Within r2SCAN, the (10-10) face of SrPd5 (P6/mmm) is found to have a specific surface energy of 1.36 J m-2.
The (112) face of tetragonal SiS2 was studied in r2SCAN, where its specific surface energy equals 0.66 J m-2.
The (10-14) face of Th3ZrO8 (R-3m) was studied in r2SCAN, where its specific surface energy equals 0.87 J m-2.
The (100) face of Zr3TaC4 (Pm-3m) was studied in r2SCAN, where its specific surface energy equals 1.64 J m-2.